Simulation summary

| Crystal | Space group | Case | Theory | Remark | Result |
|---|---|---|---|---|---|
| Si | - | arsenic-nitrogen pair (As_Si–N_Si), q = 0, C3v | r²SCAN | - | mean N–Si distance over 3 neighbors of the defect N atom in a 64-site cell with one k-point 1.837 Å; net μ_spin 0 Bohr magnetons |
| tetragonal Pt2Si | I4/mmm, no. 139 | Pt lattice sites left vacant at random, 9% of Pt sites, equivalent to 6.1 per 100 total lattice sites | LDA on PBEsol geometries | even the perfect host changes shape in PBEsol, so it may not keep this structure | Fermi-level DOS per atom 0.30 states/(eV atom) |
| monoclinic HfO2(001) between TaN(001) electrodes | - | model's only Ta atom bonded to five N and one Hf in the electrode in a stack | PBEsol on r²SCAN geometries | atoms' shifts narrowly missed their lab check; one small model of the interface; the stack has a lower, rebuilt form | Ta 4f ΔBE (initial state, ref. mean line inside the electrode) 0.06 eV |
| an isolated pair of neutral Cl and Pb atoms | - | lowest electronic state found, relative to the separate atoms | scalar-relativistic LDA | not checked against measurements | two-body interaction energy at 0.3 Å separation 8116.2 eV; two-body interaction energy at 0.35 Å separation 5479.6 eV; two-body interaction energy at 0.4 Å separation 3811.4 eV; two-body interaction energy at 0.45 Å separation 2713.2 eV; two-body interaction energy at 0.5 Å separation 1980.4 eV; two-body interaction energy at 0.6 Å separation 1129.1 eV |
| gaseous InS | - | name: indium monosulfide | binary-encounter-Bethe (BEB) theory on Hartree-Fock orbitals with an ωB97M-V threshold | not checked against measurements | electron-impact total ionization cross section (TICS) at 10 eV 0.481 Å²; electron-impact total ionization cross section (TICS) at 12 eV 1.69 Å²; electron-impact total ionization cross section (TICS) at 15 eV 3.38 Å²; electron-impact total ionization cross section (TICS) at 20 eV 5.39 Å²; electron-impact total ionization cross section (TICS) at 30 eV 7.42 Å²; electron-impact total ionization cross section (TICS) at 50 eV 8.73 Å² |
| reaction Ru(C6H6)(tmm)(g) + 2 (CH3)3CNH2(g) → Ru(s) + 8 C2H4(g) + 2 HCN(g) | - | tmm: trimethylenemethane | optB88-vdW//rev-vdW-DF2 | this method missed its lab check, putting depositions too far uphill | reaction energy without zero-point or thermal corrections 7.31 eV; free energy of reaction, ΔG_r, at 200 °C and a partial pressure of 1 bar for each gas 0.98 eV; free energy of reaction, ΔG_r, at 300 °C and a partial pressure of 1 bar for each gas -0.19 eV; free energy of reaction, ΔG_r, at 400 °C and a partial pressure of 1 bar for each gas -1.35 eV |
| process SiFCl2Br(g) + e⁻ → SiCl2Br(g) + F⁺(g) + 2e⁻ | - | - | ωB97M-V//ωB97X-D3(BJ) | not checked against measurements | thermochemical threshold E_th(0 K) 23.99 eV |
| the reaction Ti(NH3)F2* → Ti(NH2)(HF)F* on N/Ti-terminated TiN(100) | - | - | rev-vdW-DF2 | this method puts whole depositions too far uphill | ΔE_rxn (species adsorbed separately) 1.37 eV |
| bare (110) face of NiAl | - | C atom (bonded to 3 H and C) of intact adsorbed EtCOOH, surface concentration Γ = 1.08 nm⁻² | PBEsol ΔSCF on r²SCAN+rVV10 geometries | its lab check passed, but had no case like this; the hole is probably overscreened in this small cell; a charge-transfer final state, so the main line may lie higher | C 1s BE (vs. E_F, one-point calibration to experiment) 286.05 eV |
| CHCHCHC adsorbed on Co(0001) | - | - | RPBE//rev-vdW-DF2 | the same calculation in rev-vdW-DF2 missed its lab check | formation energy w.r.t. CH4(g) + H2(g) 5.85 eV |
| gas-phase ion-pair dissociation e⁻ + SbOCl3 → SbOCl2⁺ (rearranged) + Cl⁻ + e⁻ | - | - | CCSD(T)//ωB97X-D3(BJ) | not checked against measurements | thermochemical threshold E_th(0 K) 8.62 eV |
| cubic SiC | F-43m, no. 216 | interstitial-type Frank partial dislocation, Burgers vector b = 1/3⟨111⟩, dislocation line ∥ ⟨110⟩, stacking fault plane (111), most stable core found, periodic dipole array, core–core distance 15 Å | r²SCAN | not checked against measurements | (ΔV/V_bulk)_min of the atomic Voronoi cells at the Si core -11.5 %; max[(V_Voronoi − V_bulk)/V_bulk] over atoms at the Si core 17.6 % |
| SiClI2* dissociation to SiClI* + I* on Si-terminated RhSi(011), a MnP-type structure indexed with b < a < c | - | - | harmonic transition-state theory on rev-vdW-DF2 | this method missed its lab check on barriers; no saddle, as the path falls straight to the products; a reactant or product has no intact minimum | log10 of the backward rate constant in site⁻¹ s⁻¹ at 300 °C and unit coverages 7.6 |
| orthorhombic IrSi(101) surface | Pnma, no. 62 | outer planes as cut: Ir2/Si/Si/Si at depths of 0.0/0.2/0.7/1.7 Å, axes: 5.6 × 3.3 × 6.3 Å | RPBE//rev-vdW-DF2 | not checked against measurements | surface formation energy 1.98 J/m² |
| bare tungsten(110) | - | reaction RuCpEt(CO)2 → C9H9O2Ru* + H* (by C-H scission; RuCpEt(CO)2 = dicarbonyl(cyclopentadienyl)(ethyl)ruthenium), 1.13 nm² periodic slab, gas held at 10 Pa | transition-state theory on optB88-vdW//r²SCAN+rVV10 | r2SCAN+rVV10 missed its lab check on sticking probabilities | log10 of the net turnover frequency in s⁻¹ at 150 °C, neglecting competing reactions 4.2; log10 of the net turnover frequency in s⁻¹ at 250 °C, neglecting competing reactions 4.2; log10 of the net turnover frequency in s⁻¹ at 350 °C, neglecting competing reactions 4.1; log10 of the net turnover frequency in s⁻¹ at 450 °C, neglecting competing reactions 4.1 |
| the reaction CH3NH2* → CH2NH2* + H* on Si-terminated PtSi(011) (axes b < a < c) | - | - | harmonic transition-state theory on optB88-vdW//rev-vdW-DF2 | the same calculation in rev-vdW-DF2 missed its lab check on barriers; the barrier may be too low, as DFT didn't follow the whole path; a much lower path may exist | lg(k_fwd/s⁻¹) at 200 °C -1.2; lg(k_fwd/s⁻¹) at 300 °C 1.3; lg(k_fwd/s⁻¹) at 400 °C 3.2; log10 of the backward rate constant in site⁻¹ s⁻¹ at 300 °C and unit coverages 1.6; base-10 logarithm of the reactive sticking coefficient at 300 °C -3.1 |
| Ir20Si80 (amorphous) | - | rapidly cooled from the liquid state | PBEsol | not fully relaxed; a learned potential made the glass | g(E_F) 0.26 states/(eV atom) |
| amorphous In-Ga-Zn oxide (In:Ga:Zn = 2:1:1) | - | In atom (bonded to 5 O; to 6 O without the defect; 3.84 Å from the defect) at an O vacancy holding one H (charge -1; as H on metal; the missing O was bonded to 2 In and 1 Ga; nearest metals Ga at 1.5 Å, In at 1.7 Å, In at 2.3 Å, Ga at 3.8 Å and In at 3.9 Å) | HSE06 on r²SCAN geometries | such values missed their lab check, which had only other elements; a learned potential made the glass; metals trap two of the electrons, and in HSE06 such forms are almost never as stable as charge +1 | ¹¹⁵In nuclear quadrupole coupling constant (C_Q) 285 MHz |
| gas-phase reaction Hf(MeCp)I3 → Hf(MeCp)I2 + I | - | - | PBE0-D3(BJ) | - | Hf-I bond distance to the departing ligand in the reactant complex 2.713 Å; cumulative Wiberg-Mayer bond order of the leaving ligand to the remaining fragment 1.07; compliance-based force constant of the bond that breaks 152 N/m; sum of Bader atomic charges over the leaving ligand in the reactant -0.56 e; non-ZPE-corrected dissociation energy to fragments in their unrelaxed geometries 404 kJ mol⁻¹ |
| AsH3 adsorbed on bare θ-TaN(0001), ending in Ta | - | coverage 1.12 per nm², reacted: split into AsH (on Ta) and 2 × H (on Ta), 2 As-H bonds opened | RPBE | the surface is metastable, as it has a lower form | d_min(As_ads-Ta_surf) 2.65 Å |
| the gas-phase dissociation Au(OH)⁻ → Au⁻ + OH | - | - | ωB97M-V//ωB97X-D3(BJ) | not checked against measurements; unsure, as CCSD(T) disagrees | ΔE of dissociation at 0 K 1.98 eV |
| amorphous InGaZnO4 (a-InGaZnO4) | - | O atom (bonded to 2 In, 1 Ga and 1 Zn; 2.73 Å from the defect) at interstitial H (charge -1; as H on metal; nearest metals Zn at 1.7 Å, In at 1.8 Å, Zn at 2.8 Å, In at 2.8 Å and Ga at 2.9 Å) | HSE06 on r²SCAN geometries | such values missed their lab check; a learned potential made the glass; usually not the lowest form at this charge | ¹⁷O quadrupole coupling constant (C_Q) -1.86 MHz |
| an isolated pair of neutral N and Rb atoms | - | lowest electronic state found, relative to the separate atoms | scalar-relativistic PBE0 | not checked against measurements | two-body interaction energy at 1.6 Å separation 2.551 eV; two-body interaction energy at 1.8 Å separation 1.193 eV; two-body interaction energy at 2 Å separation -0.229 eV; two-body interaction energy at 2.2 Å separation -0.857 eV |
| an isolated pair of neutral S and As atoms | - | lowest electronic state found, relative to the separate atoms | scalar-relativistic LDA | not checked against measurements | two-body interaction energy at 1.1 Å separation 54.67 eV; two-body interaction energy at 1.2 Å separation 33.63 eV; two-body interaction energy at 1.3 Å separation 19.22 eV; two-body interaction energy at 1.4 Å separation 9.583 eV; two-body interaction energy at 1.5 Å separation 3.300 eV; two-body interaction energy at 1.6 Å separation -0.672 eV |